DFT results

According to r2SCAN + T-matrix and Boltzmann transport, Ta replacing B (Ta(B)) in zincblende BN (+2 charge state, 1 × 10²⁰ defects per cm³, excluding phonon scattering by free carriers) (remark: this method missed its lab check on dopants that give free carriers) has a lattice thermal conductivity at 300 K (with only the defect's mass change) of 318 W/(m K).
At the r2SCAN+rVV10 level, the HCl/amorphous InGaZnO4 adsorption system with a bare substrate (associative (non-dissociative) adsorption at 0.86 nm⁻²) (remark: one small patch, and a learned potential made the glass; at best metastable, as a reacted form is lower in r2SCAN+rVV10) shows a shortest hydrogen bond (Cl-H···O, from the adsorbate's H to the acceptor) of 1.46 Å and a largest change in Cl-H bond length on adsorption of 0.110 Å.